First-principles data

crystal, space group, case, theory, remark, result
AsS2, P21, "vanadium atom occupying an As lattice site (site 3 of 4), 1/8 substitution", r2SCAN+rVV10, -, net spin magnetisation per cell 2 μ_B; maximum local spin moment 1.774 μ_B
Ge2SiN4, I-42d, "Al atom occupying a Ge lattice site, 12.5% Al doping", GGA-PBEsol, -, net spin magnetisation per cell 1 μ_B; maximum local spin moment 0.060 μ_B
Li2O, Fm-3m, "Re substituting for Li, 2.5% Re", DFT-LDA, -, net spin magnetisation per cell 2.001 μ_B; maximum local spin moment 1.382 μ_B
hexagonal Ga2S3, P61, "Sb substituting for S (site 1 of 3), 1 in 18", r2SCAN+D4, "doubtful: the moment doesn't fit the electron count, so bands are partly filled on this k-mesh", net spin magnetisation per cell 0.875 μ_B; maximum local spin moment 0.241 μ_B
Al3PAs2, I-4m2, "neutral H interstitial, simulation box of 30 atoms", DFT-LDA, doubtful, net spin magnetisation per cell 0.407 μ_B; maximum local spin moment 0.124 μ_B
GeSe2, C2/m, "I atom occupying a Se lattice site, 1/24 substitution", DFT-LDA, doubtful, net spin magnetisation per cell 0.000 μ_B; maximum local spin moment 0.000 μ_B
Cu2Rb2STe, Amm2, "N atom occupying a S lattice site, 1/6 substitution", r²SCAN, -, net spin magnetisation per cell 1 μ_B; maximum local spin moment 0.497 μ_B
FeLa2LiO6, R-3, "Cd atom occupying a Fe lattice site, 1/4 substitution", PBEsol+SOC, "not the ground state; doubtful: the run may have ended in a false, metastable or unconverged electronic or spin state", net spin magnetisation per cell 7.952 μ_B